1. hexagonal Th2Ni17 (P6_3/mmc): r2SCAN meta-GGA Th 6d PDOS per atom integrated over occupied states 3.1, DOS-weighted average of E − E_F over occupied Th 6d states -3.25 eV, Th 5f PDOS per atom integrated over occupied states 0.7, DOS-weighted average of E − E_F over occupied Th 5f states -2.04 eV, Ni 3d PDOS per atom integrated over occupied states 8.8, DOS-weighted average of E − E_F over occupied Ni 3d states -2.12 eV
2. tetragonal MgCo3Al2 (P4/mmm): r2SCAN meta-GGA net magnetic moment μ 0.00 μB/atom